Ga₄PBi₂Sb (R3m) was studied in r²SCAN+SOC, where its calculated band gap equals 0.0 eV.

In the lab, MgSnO3 (phase not stated) shows an optical gap of 3.38 eV (film, direct allowed, spray-deposited from 1:1 Mg:Sn solution, annealed at 500 C, Tauc plot). Within RS-DDH, ilmenite-type MgSnO3 (R-3) is found to have a calculated band gap of 5.6 eV.

Ni₂CuFe₃Ge₂ (Fmmm) was studied in PBEsol+DMFT, where its calculated band gap equals 0.0 eV.

In the lab, unstrained SiC (phase not stated) shows a band gap of 2.3 eV (298 K, one of two polymorphs). SiC (P4₂/mnm) (biaxial ε_∥ = -0.8%, (001) plane) was studied in GFN1-xTB (tight binding), where its calculated band gap equals 3.0 eV.